Simulation summary

When Cl incorporated on the S sublattice (ClS) in ordered PbS₀.₅Se₀.₅ (R-3m) (1/7 substitution) is calculated with DFT (LDA), the substitution energy is -0.26 eV. We ran PBE+D3(BJ) on Sb incorporated on the Te sublattice (SbTe) in PtTe (R-3m) (25% Sb substitution) and found that its lattice constant a is 3.965 Å, its lattice constant c is 19.55 Å, its mean distance from the doped site to its 3 nearest neighbours is 2.599 Å and its change in volume per atom is -0.600 %. We ran DFT-PBE on a sheet of SnPtS4 (C2/m) (2 layers) and found that its ionization potential is 6.14 eV. We ran RPBE on an ultrathin sheet of Hf₄PtS₈Se₂ and found that its ionization potential is 6.03 eV. We ran DFT (LDA) on a (100) film of WRuO4 (about 10 Å thick ({110} on the underlying tetragonal axes), with S for the outermost O) and found that its density of states within about 0.2 eV of the Fermi level is 0.446 states/eV per atom, its spin polarisation near the Fermi level is 2.27 % and its largest spin moment on one atom is 0.529 μB. We ran rev-vdW-DF2 on tetrataenite (FeNi) and found that its density of states within about 0.4 eV of the Fermi level is 0.846 states/eV per atom, its spin polarisation near the Fermi level is -23.58 % and its largest spin moment on one atom is 2.480 μB. As measured, Fe0.5Ni0.5 (alloy, Fm-3m) has an ordered moment of 2.54 μB (single crystal, for Fe, 300 K, disordered, neutron scattering). When Hf₃NiSi₄ (Pm) is calculated with PET-OMat-S (machine-learned potential), the volume is 16.3 Å³ per atom. When an ultrathin sheet of SnPt₃S₈ (P-3m1) (layer number N = 1) is calculated with DFT-HSE06, the ionization potential is 6.86 eV. We ran WC on a (001)-oriented surface of Fe₂CoPt (Cmcm) (t_film = 6.1 Å) and found that its density of states within about 0.2 eV of the Fermi level is 0.805 states/eV per atom, its spin polarisation near the Fermi level is -59.61 % and its largest spin moment on one atom is 3.164 μB. When a (100)-oriented surface of W₂CoB₂ (Immm) (t_film = 6.3 Å) is calculated with RPBE, the density of states within about 0.2 eV of the Fermi level is 0.550 states/eV per atom. We ran DFT-PBEsol on Sn substituting for Bi in a sheet of BiSbSeTe2 (1 in 4) and found that its calculated widest gap near the Fermi level is 0.345 eV and its calculated gap between filled and empty levels is 0.000 eV. When a (001)-oriented surface of ordered Zr₀.₅Ti₀.₅O₂ (P2/c) (t_film = 10.2 Å) is calculated with DFT-PBEsol, the surface energy is 1.10 J/m². We ran LDA+SOC on a sheet of 2H-SnS2 (P-3m1) (4 layers) and found that its ionization potential is 6.79 eV. Experiment gives SnS2 (P-3m1) an ionisation energy of 6.54 eV. When spinel magnesium indate is calculated with SevenNet-0+D3(BJ) (machine-learned potential), the highest zone-centre vibration of the computed cell is 576.0 cm⁻¹. We ran PET-OMat-S (machine-learned potential) on a neutral Mo monovacancy (VMo) (site 1 of 2) in TiMoN₂ (P3m1) (32-atom cell, μi = μi(pure element)) and found that its defect formation energy is 1.98 eV. We ran r²SCANh on Sn₄Ge₂SeTe₅ (P3m1) and found that its calculated widest gap near the Fermi level is 0.766 eV and its calculated gap between filled and empty levels is 0.766 eV. We ran WC on CrCo2Al (Fm-3m) and found that its net moment is 0.75 μB per atom. As measured, it has a saturation moment per atom of 0.375 μB (L2_1, polycrystal, annealed 1200 K, 24 h). We ran revPBE on a sheet of WS2 and found that its electron affinity is 3.67 eV. We ran PBE+D3(BJ) on HfSeS (Cm) and found that its volume is 23.0 Å³ per atom. When ordered Mg₀.₇₅Zn₀.₂₅O (Pm-3m) is calculated with DFT-PBE, the volume is 9.8 Å³ per atom. We ran DFT-PBEsol on a (110)-oriented surface of SrCaPCl (P4/mmm) (t_film = 9.1 Å) and found that its calculated band gap is 0.68 eV. We ran DFT-PBE on a (11-20)-oriented surface of ordered Hg₀.₅Zn₀.₅Se (P3m1) (t_film = 6.2 Å) and found that its ionization potential is 5.61 eV. We ran DFT-PBEsol on In₂BiTe₃ (P-3m1) and found that its lowest optical phonon at the zone centre (negative if imaginary) is 51.10 cm⁻¹. When a neutral S monovacancy (VS) in ordered AlTe₀.₂₅Se₀.₅S₀.₂₅ (P3m1) (32-atom cell, μi = μi(pure element)) is calculated with PBEsol+D3 (remark: doubtful: it includes the strain energy of another functional's geometry), the defect formation energy is 4.05 eV. We ran DFT-r2SCAN on a (101)-oriented surface of bismuth oxyselenide (I4/mmm) (t_film = 3.7 Å) and found that its mean distance to the nearest neighbour is 2.275 Å, its distance between the film's outermost nuclei is 1.926 Å and its shortest distance between two atoms is 2.105 Å. We ran DFT-r2SCAN on a neutral Ga monovacancy (VGa) (site 3 of 4) in ordered In₀.₂Ga₀.₈Sb (Cm) (30-atom cell, μi = μi(pure element)) (remark: doubtful: it includes the strain energy of another functional's geometry) and found that its defect formation energy is 2.32 eV. When ordered In₀.₂Al₀.₂Ga₀.₆Sb (Pm) is calculated with DFT-r2SCAN (remark: doubtful: it includes the strain energy of another functional's geometry), the energy of formation is -0.22 eV per atom. When ordered W₀.₅Mo₀.₅SeTe (P3m1) is calculated with rev-vdW-DF2, the lattice constant a is 3.416 Å and the lattice constant c is 27.13 Å. We ran DFT (LDA) on Si₂GeC (P-4m2) and found that its density of states within about 0.4 eV of the Fermi level is 0.167 states/eV per atom and its highest zone-centre vibration of the computed cell is 632.5 cm⁻¹. We ran DFT (LDA) on a sheet of GeBiSbTe4 (R3m) (2 layers) and found that its ionization potential is 4.80 eV. When a (101)-oriented surface of TlSe-type InTlTe₂ (I4/mcm) (t_film = 8.1 Å) is calculated with SevenNet-0 (machine-learned potential) (remark: doubtful: the cells may differ in a second way, such as a distortion that only some of them made, so their differences needn't come from the stated change), the surface energy is -0.27 J/m². We ran RPBE+D3 on a neutral Te vacancy (site 2 of 4) in a sheet of Bi2Sb2SeSTe4 (20-atom cell) and found that its largest spin moment on one atom is 0.013 μB.